Computed values

| crystal | space group | system | theory | result |
|---|---|---|---|---|
| HfSi (hafnium monosilicide) | Cmcm | - | DFT-r2SCAN | net moment 0.00 μB per atom |
| SrMg₁₁Cu | C2/m | - | DFT-r2SCAN | calculated band gap 0.00 eV |
| Dy₈In₄Si₇ | Amm2 | NSP calculation | DFT-r2SCAN | volume 22.4 Å³ per atom |
| Cs₃P₂I₉ | P3̄m1 | (0001) surface plane | r2SCAN+rVV10 | ionization potential 5.49 eV |
| W₂Mo | I4/mmm | - | DFT-r2SCAN | volume 15.9 Å³ per atom |
| Hg₈Cd₃MnTe₁₂ | P1 | - | r2SCAN+rVV10 | shear modulus 13 GPa; Young's modulus 36 GPa |
| KAuCd₂ | R3m | - | DFT-r2SCAN | bulk modulus 24 GPa |
| ScFeCo₂ | R3̄m | - | DFT-r2SCAN | density 6.68 g/cm³; energy above competing phases 41 meV/atom; cohesive energy 4.76 eV/atom; states at Fermi level 0.66 per eV per atom |